First-principles data

| compound | space group | method | ΔHf [eV/atom] |
|---|---|---|---|
| Cu2 Ge3 O8 | #12 | r²SCAN+rVV10 | -1.48 |
| Co1 Fe2 Lu1 | #166 | r2SCAN | -0.14 |
| Ca16 Cr1 Mo15 O48 | #2 | r²SCAN+U | -2.64 |
| AgInS2 | Pna21 | r2SCAN | -0.57 |